Calculated properties

r2SCAN+D3(BJ) run on Bi4AsO4I (C2/m), -1.5% uniaxial strain along [001] finished: calculated E_g (direct) = 0.661 eV